Computed values

Q: What does DD-RSH-CAM give for a Ru_{Ca} center in CaF2 (Fm-3m) (remark: this charge state isn't settled)?
A: The distance from the Ru atom to its nearest neighbour, F (charge -2) is 2.13 Å, the displacement of the Ru atom from the lattice site (charge -2) is 1.32 Å, the distance from the Ru atom to its nearest neighbour, F (charge -3) is 2.16 Å, the displacement of the Ru atom from the lattice site (charge -3) is 1.07 Å, the distance from the Ru atom to its nearest neighbour, F (charge -4) is 2.18 Å and the displacement of the Ru atom from the lattice site (charge -4) is 1.26 Å.

Q: What does DD-RSH-CAM give for a Ru_{i} center in alpha-AlF3 (R-3c) (remark: the guest may have taken a host atom's site)?
A: The distance from the Ru atom to its nearest neighbour, F (charge +5) is 1.77 Å, the distance from the Ru atom to its nearest neighbour, F (charge +4) is 1.82 Å and the distance from the Ru atom to its nearest neighbour, F (charge +3) is 1.90 Å.